{"formula": "Cl impurity at the bcc-Mo Σ13(431)[-111] STGB", "case": "solute concentration at the boundary of 1 atom/1.01 nm²", "xc": "r²SCAN", "remark": "not checked against measurements", "segregation energy to the free surface, referenced to a substitutional solute in bulk Mo, without solute migration to another surface site after cleavage (negative favours segregation) [eV]": -6.21}
{"formula": "interfacial P in the Mo(110)/Ti-TiN(111) coincidence interface (Ti-terminated TiN)", "case": "1 solute per 0.98 nm², 14:13 surface unit cell match, twist angle 0.8°, TiN strain 0.2% and -2.7%", "xc": "r²SCAN", "remark": "not checked against measurements; an idealized interface, with no sites tried inside the TiN", "surface segregation energy E_seg^surf relative to substitution in bulk Mo, solute on the TiN fracture surface (negative if bound) [eV]": -2.25}
{"formula": "Ti at the coincidence interface of Mo(110) with Si-terminated 3C-SiC(111)", "case": "one solute atom per 0.84 nm², matched at 6:5 surface cells, rotated by 19.5°, SiC strained by 2.3% and 0.2%", "xc": "r²SCAN", "remark": "not checked against measurements; an idealized interface, with no sites tried inside the SiC; includes a transfer of charge that parted faces wouldn't have", "surface segregation energy E_seg^surf relative to substitution in bulk Mo, solute on the SiC fracture surface (negative if bound) [eV]": 0.56}
{"formula": "W at the coincidence interface of Mo(110) with N-terminated WC-type TaN(0001)", "case": "one solute atom per 1.05 nm², matched at 15:14 surface cells, rotated by 0.4°, TaN strained by 1.4% and -0.7%", "xc": "r²SCAN", "remark": "not checked against measurements; an idealized interface, with no sites tried inside the TaN; may not be fully relaxed; the fracture surfaces are metastable", "free-surface segregation energy of a substitutional solute in molybdenum, segregated to the Mo fracture surface (negative if bound) [eV]": 0.01}
{"formula": "Cl at the Mo(110)/β-Si3N4(0001) coincidence interface", "case": "1 solute per 1.05 nm², 15:2 surface unit cell match, twist angle 19.5°, Si3N4 strain 3.6% and 1.5%", "xc": "r²SCAN", "remark": "not checked against measurements; an idealized interface, with no sites tried inside the Si3N4; the fracture surfaces are metastable; includes a transfer of charge that parted faces wouldn't have", "surface segregation energy E_seg^surf relative to substitution in bulk Mo, solute on the Si3N4 fracture surface (negative if bound) [eV]": -6.20}